Simulation summary

compound, space group, system, theory, remark, isotropic hyperfine coupling constant of ¹⁷⁷Hf [MHz], dipolar ¹⁷⁷Hf hyperfine coupling constant T (A∥ = a_iso + 2T) [MHz]
monoclinic HfO2, P21/c, "C on O's site next to Ta on Hf's site, charge 0, spin 1/2, on the O site with 4 Hf at a mean 2.20 Å, about C1 symmetry, nucleus: Hf with 6 O at 2.03 to 2.29 Å and 1 C at 2.25 Å, 2.25 Å from the atom with the most spin", r2SCAN on HSE06 geometries, hardly checked against measurements for such a metal; this charge is never the stable one; the isotropic part lacks core polarization, 28.8, 4.80